Computed values

We ran DFT (r2SCAN) on an O atom (bonded to 2 In and 1 Ga; 2.37 Å from the defect) at interstitial H (charge -1; as H on metal; nearest metals Ga at 1.6 Å, Ga at 2.3 Å, In at 2.5 Å, Ga at 3.0 Å and Ga at 3.2 Å) in InGaZnO4 (amorphous, quench rate = 270 K/ps) (remark: not checked against measurements; a learned potential made the glass; usually not the lowest form at this charge; without the cell's charged background, about 0.2 eV higher per unit of positive charge; with the core hole its sign may differ) and found that its initial-state contribution to the O 1s binding energy shift from the average over O atoms in the defect-free film is 0.02 eV and its initial-state O 1s core-level binding energy shift relative to the same atom in the defect-free structure is 0.07 eV.
We ran DFT (r2SCAN) on an O atom (bonded to 4 In; 3.97 Å from the defect) at interstitial H (charge -1; as a hydroxyl; nearest metals In at 2.6 Å, In at 2.6 Å, In at 2.8 Å, In at 2.9 Å and In at 3.0 Å) in a-In–Ga–Zn–O with cation ratio In:Ga:Zn = 10:1:1 (remark: not checked against measurements; a learned potential made the glass; it may ionize in a larger cell; metals trap two of the electrons, and in HSE06 such forms are almost never as stable as charge +1; includes a lasting rearrangement of the glass; without the cell's charged background, about 0.2 eV higher per unit of positive charge; with the core hole its sign may differ) and found that its initial-state contribution to the O 1s binding energy shift from the average over O atoms in the defect-free film is -0.22 eV and its initial-state O 1s core-level binding energy shift relative to the same atom in the defect-free structure is -0.23 eV.
When an O atom (bonded to 1 In and 2 Ga; 2.88 Å from the defect) at interstitial H (charge -1; as H on metal; nearest metals In at 1.7 Å, Zn at 1.9 Å, Ga at 2.3 Å, Ga at 2.9 Å and In at 3.3 Å) in amorphous In-Ga-Zn oxide (In:Ga:Zn = 1:3:2) is calculated with DFT (r2SCAN) (remark: not checked against measurements; a learned potential made the glass; usually not the lowest form at this charge; without the cell's charged background, about 0.2 eV higher per unit of positive charge; with the core hole its sign may differ), the initial-state contribution to the O 1s binding energy shift from the average over O atoms in the defect-free film is 0.16 eV and the initial-state O 1s core-level binding energy shift relative to the same atom in the defect-free structure is -0.01 eV.
When an O atom (neighbours Zn at 1.97 Å (which has 4 O), Zn at 2.04 Å (5 O), In at 2.11 Å (5 O), In at 2.18 Å (6 O)) in a-In–Ga–Zn–O with cation ratio In:Ga:Zn = 2:1:2 (defect-free, quenched sample 4) is calculated with DFT (r2SCAN) (remark: not checked against measurements; a learned potential made the glass), the initial-state contribution to the O 1s binding energy shift from the average over O atoms in the defect-free film is 0.15 eV.
We ran DFT (r2SCAN) on an O atom (bonded to 2 In and 1 Ga; 3.98 Å from the defect) at interstitial H (charge -1; as a hydroxyl; nearest metals Ga at 2.4 Å, Zn at 2.5 Å, In at 2.6 Å, Zn at 2.7 Å and Ga at 3.1 Å) in a-In–Ga–Zn–O with cation ratio In:Ga:Zn = 2:1:1 (remark: not checked against measurements; a learned potential made the glass; metals trap two of the electrons, and in HSE06 such forms are almost never as stable as charge +1; includes a lasting rearrangement of the glass; without the cell's charged background, about 0.2 eV higher per unit of positive charge; with the core hole its sign may differ) and found that its initial-state contribution to the O 1s binding energy shift from the average over O atoms in the defect-free film is -0.15 eV and its initial-state O 1s core-level binding energy shift relative to the same atom in the defect-free structure is 0.05 eV.
When an O atom (bonded to 4 Zn; 3.75 Å from the defect) at interstitial H (charge +1; as a hydroxyl; nearest metals Zn at 2.5 Å, In at 2.6 Å, In at 2.7 Å, In at 3.1 Å and Ga at 3.2 Å) in amorphous In-Ga-Zn oxide (In:Ga:Zn = 5:1:6) is calculated with DFT (r2SCAN) (remark: not checked against measurements; a learned potential made the glass; without the cell's charged background, about 0.2 eV higher per unit of positive charge; with the core hole its sign may differ), the initial-state contribution to the O 1s binding energy shift from the average over O atoms in the defect-free film is 0.18 eV and the initial-state O 1s core-level binding energy shift relative to the same atom in the defect-free structure is 0.15 eV.
We ran DFT (r2SCAN) on an O atom (bonded to 3 In and 1 Zn; 3.32 Å from the defect) at an O vacancy (charge 0; the missing O was bonded to 3 In and 1 Zn; nearest metals In at 1.7 Å, In at 1.9 Å, Zn at 2.2 Å, In at 2.7 Å and In at 3.5 Å) in a-In–Ga–Zn–O with cation ratio In:Ga:Zn = 5:1:3 (remark: not checked against measurements; a learned potential made the glass; with the core hole its sign may differ) and found that its initial-state contribution to the O 1s binding energy shift from the average over O atoms in the defect-free film is 0.19 eV and its initial-state O 1s core-level binding energy shift relative to the same atom in the defect-free structure is 0.02 eV.
When an O atom (of a hydroxyl; neighbours Zn at 2.01 Å (which has 4 O), In at 2.13 Å (6 O), In at 2.63 Å (5 O); H at 0.973 Å; 0.97 Å from the defect) at interstitial H (charge -1; as a hydroxyl; nearest metals In at 2.5 Å, Zn at 2.7 Å, In at 2.7 Å, In at 2.8 Å and In at 3.1 Å) in a-In–Ga–Zn–O with cation ratio In:Ga:Zn = 3:1:1 is calculated with DFT (r2SCAN) (remark: not checked against measurements; a learned potential made the glass; it may ionize in a larger cell; metals trap two of the electrons, and in HSE06 such forms are almost never as stable as charge +1; includes a lasting rearrangement of the glass; without the cell's charged background, about 0.2 eV higher per unit of positive charge; with the core hole its sign may differ), the initial-state contribution to the O 1s binding energy shift from the average over O atoms in the defect-free film is 0.26 eV and the initial-state O 1s core-level binding energy shift relative to the same atom in the defect-free structure is 0.23 eV.
We ran DFT (r2SCAN) on an O atom (neighbours Ga at 1.84 Å (which has 4 O), Ga at 1.90 Å (5 O), In at 2.34 Å (6 O)) in a-In–Ga–Zn–O with cation ratio In:Ga:Zn = 2:2:1 (defect-free, quenched sample 1) (remark: not checked against measurements; a learned potential made the glass) and found that its initial-state contribution to the O 1s binding energy shift from the average over O atoms in the defect-free film is 0.35 eV.
When an O atom (bonded to 3 Ga; to 2 Ga without the defect; 3.06 Å from the defect) at an O vacancy holding one H (charge -1; as H on metal; the missing O was bonded to 3 Ga; nearest metals Ga at 1.5 Å, Ga at 1.7 Å, Ga at 2.1 Å, Ga at 3.2 Å and Ga at 3.4 Å) in non-crystalline Ga-Zn oxide of metal composition Ga:Zn = 5:1 is calculated with DFT (r2SCAN) (remark: not checked against measurements; a learned potential made the glass; metals trap two of the electrons, and in HSE06 such forms are almost never as stable as charge +1; without the cell's charged background, about 0.2 eV higher per unit of positive charge; with the core hole its sign may differ), the initial-state contribution to the O 1s binding energy shift from the average over O atoms in the defect-free film is -0.25 eV and the initial-state O 1s core-level binding energy shift relative to the same atom in the defect-free structure is 0.83 eV.